Computed values

Cs$_2$RbPb$_2$Cl$_7$ (I4/mmm, tetragonal) / r2SCAN+rVV10 / average electron effective mass 0.43 mₑ
ErSi$_2$ (I4$_1$/amd, tetragonal) / r2SCAN / rigidity modulus 33.2 GPa / elastic modulus 89.2 GPa / Poisson's ratio 0.34 / density 6.62 g/cm³ / modulus of hydrostatic compression 94.9 GPa / universal anisotropy factor A$_U$ 1.0; vs measured: ErSi2 (P6/mmm): density 7.257 g/cm³ (X-ray)